Compound  System  Method  Remark  Result
Ga₂O₃ (amorphous)  H on metal at an O vacancy holding two H (charge 0)  r2SCAN  such values missed their lab check, which had only other elements; a learned potential made the glass  mean magnitude of the ²H quadrupolar coupling constant C_Q over 16 sites 0.078 MHz; lowest absolute value of C_Q(²H) across 16 sites 0.050 MHz; largest absolute ²H quadrupole coupling constant C_Q among 16 sites 0.106 MHz; variability (1 SD) in the magnitude of the ²H QCC (C_Q) across 16 sites 0.015 MHz; ⟨abs(C_Q)⟩ of ²H over 5 sites bonded to 1 Ga 0.078 MHz; ⟨abs(C_Q)⟩ of ²H over 10 sites bonded to 2 Ga 0.079 MHz
Ce-doped polar orthorhombic ZrO₂ (Pca2₁) with Ce on 12.5% of cation sites  biaxially strained (-2%) (111) film, single Zr₂₈Ce₄O₆₄ SQS, coherent polarization reversal, O-crossing path through Pbcm (cation planes traversed)  r2SCAN+rVV10  this method missed its lab check; real films switch at far lower fields  Ec (intrinsic, max. path slope, forward) 12.0 MV/cm; backward intrinsic coercive field (maximum-slope estimate from the switching path) 11.5 MV/cm
InGaZnO4 (R3m) with F on 1% of the O sites (4.9×10²⁰ cm⁻³)  crystal with Ga and Zn in separate layers, periodic array of neutral dopants, site beside 1 Ga and 3 Zn, at the undoped r2SCAN lattice, site symmetry 3m, no spin-orbit coupling  LAK on r2SCAN geometries  the same calculation in HSE06 missed its lab check; another form is close in energy, and other methods may prefer it  theoretical Eg(doped) − Eg(undoped), taken between host-like band edges -0.003 eV
fluorine-passivated α-Al₂O₃(0001) with 10.2 fluorine atoms per nm²  ligand transfer F* + BCl3 → Cl* + BFCl2, which hands Cl to a top Al atom (originally bonded to 2 O and 2 F), 1.37 nm² slab cell  rev-vdW-DF2//r2SCAN+rVV10  not checked against measurements; the starting site has a lower form  reactant adsorption energy before reaction (negative means binding) -0.32 eV; energy of reaction between the separated reactants and the separated products -0.35 eV; ΔE_rxn (separated reactants → adsorbed products, before desorption) -0.54 eV; energy of the desorbed gaseous product relative to its adsorbed state 0.19 eV
clean m-HfO₂(001)  F atom (bonded to Si, and to Hf of the surface; F-Si 1.69 Å, F-surface Hf 2.34 Å; one of 2 alike) of intact adsorbed SiF4, adsorption density 0.95 nm⁻²  r2SCAN ΔSCF on r2SCAN+rVV10 geometries  not checked against measurements; the surface is metastable, as it has a lower form; at best metastable, as a reacted form is lower; a bond of the surface opens  F 1s core-level shift (CLS) from the line of F bound to Si in gas-phase SiF₄ -2.51 eV; ΔBE_initial(F 1s) vs. F bonded to Si in SiF₄(g) -0.41 eV; final-state term of ΔBE(F 1s) vs. gas-phase SiF₄ (reference F bonded to Si) -2.10 eV
regular Ga–O bond, near-interface, Al₂SiO₅ on GaN(0001)  0.1 Å into the amorphous Al2SiO5 from interface 1, the Ga face, (0001), of GaN against Al2SiO5, total charge 0, reaction: Ga-O + H2 → Ga-H + H-O  HSE06  one path at one site in one model; not checked against measurements  Ea (forward) 1.18 eV
Si(111) with an on-top H monolayer (one per top Si) plus an additional 1.7 HF per nm²  recoil ejection of Si from the surface, kick along the outward normal to the Si atom and not to its ligands, which has 1 Si-Si, 2 Si-F and 1 Si-H bonds to the surface or its ligands and lies 0.65 Å below the highest atom, 1.15 nm² cell at 0 K  r2SCAN  -  length of its Si-Si bond to the surface or its ligands (before the kick) 2.33 Å; mean length of its Si-F bonds to the surface or its ligands (before the kick) 1.6 Å; length of its Si-H bond to the surface or its ligands (before the kick) 1.48 Å; pre-recoil average Bader net charge of the fluorine atoms bonded to it -0.85 e; pre-recoil average Bader net charge of the hydrogen atoms bonded to it -0.62 e
uncovered (111) face of gold  band of the antisymmetric C-H stretch of CH3 bonded to Si (6 modes per cell) at the reacting site after the step SiMe3(NMe2) → SiMe3* + NMe2*, 1.2 nm² per periodic cell  r2SCAN+rVV10  such values missed their lab check in r2SCAN+rVV10; the real surface's full reconstruction is left out; the product may have lower forms  ω_harm (lowest mode of the band) 3069 cm-1; harmonic wavenumber of the highest mode in the band 3101 cm-1
elementary step RuF₅(ads) → RuF₄(ads) + F(ads) on CsCl-structured RuSi(110) terminated by both Ru and Si, at N(CH₃)₂ precoverage of 3.1 nm⁻²  slab cell with a surface area of 0.97 nm²  r2SCAN+rVV10//rev-vdW-DF2  the same calculation in rev-vdW-DF2 missed its lab check on clean surfaces' barriers; the saddle has no imaginary mode on a rigid slab; the clean surface's value is doubtful  TS energy shift, covered minus clean surface, gas-referenced -0.77 eV
gaseous P4  name: tetraphosphorus  G0W0@ωB97X-D3(BJ)//ωB97X-D3(BJ)  -  binding energy of the occupied level numbered 1 from the HOMO, degenerate sets counted once 9.6 eV; binding energy of the occupied level numbered 2 from the HOMO, degenerate sets counted once 10.5 eV; binding energy of the occupied level numbered 3 from the HOMO, degenerate sets counted once 12.1 eV; binding energy of the occupied level numbered 4 from the HOMO, degenerate sets counted once 17.2 eV
amorphous oxide of In and Ga in the atomic ratio 1:5  O atom (bonded to 1 In and 2 Ga; 3.27 Å from the defect) at an O vacancy holding one H (charge -1; as H on metal; the missing O was bonded to 1 In and 2 Ga; nearest metals In at 1.8 Å, Ga at 2.0 Å, Ga at 2.2 Å, Ga at 3.3 Å and Ga at 3.5 Å)  r2SCAN  such values missed their lab check; a learned potential made the glass; metals trap two of the electrons, and in HSE06 such forms are almost never as stable as charge +1  oxygen-17 quadrupolar coupling C_Q -2.71 MHz; electric-field-gradient (EFG) asymmetry η 0.58
hydroxylated α-cristobalite SiO₂(101) (single silanols, 4.9 OH/nm²)  band of the Si-O stretch of OH bonded to Si and Zr (one mode per cell) at the reacting site before the step Zr-O-H* + Hf(NMe2)4 → Zr-O-Hf(NMe2)3* + HNMe2 (earlier: ZrCl4 binds at O-H and loses Cl as HCl, then H2O replaces the grafted group's Cl with OH, releasing HCl (three times)), 1.6 nm² per periodic cell  rev-vdW-DF2  not checked against measurements  infrared intensity per cell for polarization perpendicular to the surface 29 km/mol